Simulation summary

## bixbyite Y$_2$O$_3$, Sc at the Y position, global-minimum configuration found for each charge state
HSE06 hybrid DFT results
remark: not checked against measurements
(0/−) acceptor level above the valence band: 5.44 eV
pressure coefficient of ε(0/-1) − E$_V$: 21 meV/GPa
shift per unit pressure of the (0/-1) trap depth measured from the conduction band edge, E$_C$ − E$_T$: 8 meV/GPa

## ordered Ga$_{0.875}$Al$_{0.125}$As [F-43m, no. 216], Au at the Ga position, ordered compound, not a random alloy, Wyckoff site 4a, 4 × As at d$_{avg}$ = 2.46 Å
DD-RSH-CAM results
remark: spin-orbit coupling matters here, and is left out; may be too deep; less sure for a partly filled d or f shell
(−/2−) double acceptor level above the valence band: 0.93 eV
(−/2−) double acceptor level below the conduction band: 0.78 eV

## diamond cubic Si [Fd-3m, no. 227], N interstitial defect complexed with C at a substitutional site, total magnetic moment 1 μB for q = 0 and 0 μB for q = -1
HISS results
remark: this method missed its lab check
(0/−) acceptor level above the valence band: 1.31 eV
(0/−) acceptor level below the conduction band: 0.12 eV

## rock-salt PbSe [Fm-3m], interstitial Na
DD-RSH-CAM + a hydrogenic model with r²SCAN's band mass results
remark: a lower state may be missing; spin-orbit coupling matters here, and is left out; this method missed its lab check
(+/0) donor level above the valence band: 0.54 eV
(+/0) donor level below the conduction band: 0.00 eV

## Zr_S in free-standing monolayer 2H-WS$_2$
r²SCAN+rVV10 results
remark: such values missed their lab check
(+/0) donor level above the valence band: 0.14 eV
(+/0) donor level below the conduction band: 1.83 eV
(+1/0) charge transition level relative to the vacuum level: -5.81 eV

## hafnon (HfSiO$_4$), Cu at the Hf position, total magnetic moment 4 μB for q = +1 and 3 μB for q = 0
r2SCAN meta-GGA results
remark: the same atoms are lower as another defect; the spin is unsure; one charge would lose its carrier to a band; this method missed its lab check
(+/0) donor level above the valence band: -0.09 eV
(+/0) donor level below the conduction band: 6.09 eV

## La_Mo in free-standing monolayer 2H-MoSe$_2$
HSE06 hybrid DFT results
remark: such values missed their lab check
(+/0) donor level above the valence band: -0.13 eV
(+/0) donor level below the conduction band: 2.11 eV
(+1/0) charge transition level relative to the vacuum level: -5.85 eV
(0/−) acceptor level above the valence band: 0.97 eV
(0/−) acceptor level below the conduction band: 1.01 eV
(0/-1) charge transition level relative to the vacuum level: -4.75 eV

## baddeleyite (ZrO$_2$), Ti at the Zr position complexed with C at the O position, global-minimum configuration found for each charge state
r2SCAN meta-GGA results
remark: its two charges lie on unlike sites or axes; not checked against measurements
(4+/2+) transition level above the valence band: 1.71 eV
pressure coefficient of ε(+4/+2) − E$_V$: -29 meV/GPa
shift per unit pressure of the (+4/+2) trap depth measured from the conduction band edge, E$_C$ − E$_T$: 29 meV/GPa

## w-AlN, K at the Al position, total magnetic moment 1 μB for q = -1 and 0 μB for q = -2
HSE06 hybrid DFT results
(−/2−) double acceptor level above the valence band: 2.17 eV
(−/2−) double acceptor level below the conduction band: 3.42 eV

## ordered In$_{0.25}$Al$_{0.75}$As [P-43m, no. 215], Ru at the In position, atomically ordered alloy
HSE06 hybrid DFT results
remark: less sure for a partly filled d or f shell
(+/0) donor level above the valence band: 0.80 eV
(+/0) donor level below the conduction band: 1.35 eV
(0/−) acceptor level above the valence band: 1.42 eV
(0/−) acceptor level below the conduction band: 0.73 eV
(−/2−) double acceptor level above the valence band: 1.81 eV
(−/2−) double acceptor level below the conduction band: 0.34 eV

## S on As's site in free-standing monolayer arsenene (buckled honeycomb)
r²SCAN+rVV10 results
remark: such values missed their lab check
(+/0) donor level above the valence band: 0.63 eV
(+/0) donor level below the conduction band: 1.29 eV
(+1/0) charge transition level relative to the vacuum level: -5.04 eV
(0/−) acceptor level above the valence band: 1.66 eV
(0/−) acceptor level below the conduction band: 0.26 eV
(0/-1) charge transition level relative to the vacuum level: -4.01 eV

## 2% biaxially tensile-strained free-standing ML 2H-WSe$_2$ containing one F_Se defect
rev-vdW-DF2 results
remark: such values missed their lab check
(+/0) donor level above the valence band: 0.66 eV
(+/0) donor level below the conduction band: 0.71 eV
(+1/0) charge transition level relative to the vacuum level: -4.75 eV
(0/−) acceptor level above the valence band: 1.54 eV
(0/−) acceptor level below the conduction band: -0.17 eV
(0/-1) charge transition level relative to the vacuum level: -3.87 eV

## ordered GeSe$_{0.75}$S$_{0.25}$ [P-1, no. 2], Ag at the Ge position, ordered alloy, 2i site coordinated by 1 S and 2 Se, mean distance 2.53 Å
r²SCAN+rVV10 with HSE06 band edges results
remark: less sure for a partly filled d or f shell; a charge may not be stable; a lower state may be missing; this method missed its lab check
(−/3−) transition level above the valence band: 1.39 eV
(−/3−) transition level below the conduction band: 0.07 eV

## periclase (MgO), C at the O position
r²SCAN with HSE06 band edges results
remark: a charge may not be stable; an unsure finite-size correction; the carriers may be the host's own; the host's gap may be too narrow
(6+/4+) transition level above the valence band: 0.14 eV
(6+/4+) transition level below the conduction band: 6.40 eV

## cuprite Cu$_2$O, Zn at the Cu position, total magnetic moment 0 μB for q = +1 and 1 μB for q = 0
HISS results
remark: this method missed its lab check
(+/0) donor level above the valence band: 1.91 eV
(+/0) donor level below the conduction band: 0.94 eV

## zinc-blende AlP [F-43m, no. 216], Pt interstitial defect
HSE06 hybrid DFT results
remark: a lower state may be missing; spin-orbit coupling matters here, and is left out; less sure for a partly filled d or f shell; a charge may not be stable; this method missed its lab check
(2+/+) double donor level above the valence band: 0.11 eV
(2+/+) double donor level below the conduction band: 2.18 eV